Simulation summary

Q: What does r²SCAN give for CdZnOS (Pca2₁)?
A: The density is 5.59 g/cm³, the energy above competing phases is 76 meV/atom and the cohesive energy is 3.23 eV/atom.

Task: estimate the r²SCAN result for V₂WC₂ (P6₃mc).
Answer: density 9.66 g/cm³, energy above competing phases 138 meV/atom, cohesive energy 6.87 eV/atom and states at Fermi level 0.45 per eV per atom

Q: What does r2SCAN+U give for La₃CuO₆ (P2/m)?
A: The density is 6.43 g/cm³ and the energy above competing phases is 8 meV/atom.

Q: What does r²SCAN give for LiSi₂N₃ (P6₁)?
A: The density is 3.06 g/cm³ and the cohesive energy is 5.48 eV/atom.

Q: What does r²SCAN give for Ca₂HfGeO₆ (Cmc2₁)?
A: The density is 5.56 g/cm³, the energy above competing phases is 33 meV/atom and the cohesive energy is 6.21 eV/atom.

Task: estimate the r²SCAN result for NaY₁₃Mg₄Zr₂Os₂Rh₁₈ (P4/mmm).
Answer: density 8.25 g/cm³, energy above competing phases 107 meV/atom, cohesive energy 5.35 eV/atom and states at Fermi level 0.33 per eV per atom

Q: What does r²SCAN give for TiTaC (P-3m1)?
A: The density is 9.87 g/cm³, the energy above competing phases is 26 meV/atom, the cohesive energy is 7.46 eV/atom and the states at Fermi level is 0.52 per eV per atom.

Q: What does r²SCAN give for MnB (manganese monoboride) (I4₁/amd)?
A: The density is 6.50 g/cm³, the energy above competing phases is 12 meV/atom, the cohesive energy is 5.17 eV/atom and the states at Fermi level is 0.29 per eV per atom.
In experiments on MnB (orthorhombic, Pnma), the density is 6.45 g/cm³ (298 K).